Simulation summary

Task: estimate the HSE12s result for anti-CdI2-type dititanium monoxide (+1.5% shear strain between [11-20] and [1-100]) (remark: without LO-TO splitting).
Answer: top zone-centre optical mode 512 cm-1

Task: estimate the PET-OMat-S+D3(BJ) (machine-learned potential) result for monoclinic ZrTe2S6 [C2/m] (-1% biaxial strain in the (001) plane) (remark: without LO-TO splitting).
Answer: top zone-centre optical mode 312 cm-1

Q: What does DFT (PBEsol) give for cubic Cd3In [Pm-3m] (remark: without LO-TO splitting)?
A: The top zone-centre optical mode is 122 cm-1.

Q: What does r2SCAN meta-GGA give for rhombohedral Ba2AuO2I [R-3m] (remark: without LO-TO splitting)?
A: The top zone-centre optical mode is 583 cm-1.

Q: What does PET-OMAD-S (machine-learned potential) give for tetragonal Sc2ZrIn [P4/mmm] (remark: doubtful: it relaxed to a cell whose proportions differ from the given one's by over 8%; without LO-TO splitting)?
A: The top zone-centre optical mode is 183 cm-1.

Task: estimate the PET-OMat-S (machine-learned potential) result for rhombohedral GaAl2B2P5 [R3m] (remark: without LO-TO splitting).
Answer: top zone-centre optical mode 749 cm-1

Q: What does SevenNet-l3i5 (machine-learned potential) give for Cu4Pt [C2/m] (remark: without LO-TO splitting)?
A: The top zone-centre optical mode is 218 cm-1.

Task: estimate the DFT (PBEsol) result for tetragonal Hg2GePbBi4 [I-4] (remark: without LO-TO splitting).
Answer: top zone-centre optical mode 174 cm-1

Q: What does PET-MAD-S 1.6 (machine-learned potential) give for Ti4AsSbBi2 [P2/m] (remark: without LO-TO splitting)?
A: The top zone-centre optical mode is 280 cm-1.

Q: What does r2SCAN meta-GGA give for orthorhombic In6PSb5 [Pmm2] (remark: without LO-TO splitting)?
A: The top zone-centre optical mode is 295 cm-1.

Q: What does HSE06 hybrid DFT give for tetragonal VNb3C2N2 [P4/mmm] (remark: without LO-TO splitting)?
A: The top zone-centre optical mode is 659 cm-1.

Q: What does HSE06+D3(BJ) give for triclinic Al2Ge4O11 [P-1] (on the lattice of Al2Si4O11) (remark: without LO-TO splitting)?
A: The top zone-centre optical mode is 1124 cm-1.

Q: What does DFT-LDA give for In3AlAs4 [P3m1] (remark: without LO-TO splitting)?
A: The top zone-centre optical mode is 352 cm-1.

Q: What does r2SCAN meta-GGA give for orthorhombic Pd3Sn [Pmmn] (remark: without LO-TO splitting)?
A: The top zone-centre optical mode is 202 cm-1.

Q: What does DFT (PBEsol) give for Ga5PSb4 [I-4] (remark: without LO-TO splitting)?
A: The top zone-centre optical mode is 334 cm-1.

Q: What does PBEsol+U give for trigonal BaFeSeO6 [P312] (remark: without LO-TO splitting)?
A: The top zone-centre optical mode is 691 cm-1.

Q: What does HSE06 hybrid DFT give for trigonal Sn5Si2C [P3m1] (remark: without LO-TO splitting)?
A: The top zone-centre optical mode is 704 cm-1.

Q: What does DFT (PBEsol) give for cubic NaK2P [Fm-3m] (remark: without LO-TO splitting)?
A: The top zone-centre optical mode is 161 cm-1.

Q: What does MACE-MPA-0 (machine-learned potential) give for CaAgBiO4 [I-4] (remark: without LO-TO splitting)?
A: The top zone-centre optical mode is 541 cm-1.

Task: estimate the r2SCAN meta-GGA result for InAl5N6 [R3] (remark: without LO-TO splitting).
Answer: top zone-centre optical mode 760 cm-1

Task: estimate the r2SCAN meta-GGA result for NiAs-type titanium monosulphide (remark: without LO-TO splitting).
Answer: top zone-centre optical mode 346 cm-1

Q: What does HSE12 give for Ir3Mg [Cmmm] (remark: without LO-TO splitting)?
A: The top zone-centre optical mode is 327 cm-1.

Q: What does r2SCAN meta-GGA give for orthorhombic Hg3CdS2Se2 [Cmm2] (on the lattice of Hg3ZnS2Se2) (remark: without LO-TO splitting)?
A: The top zone-centre optical mode is 286 cm-1.

Task: estimate the r2SCAN+D3(BJ) result for orthorhombic dinitrogen oxide [Pnma] (at 2 GPa) (remark: without LO-TO splitting).
Answer: top zone-centre optical mode 2350 cm-1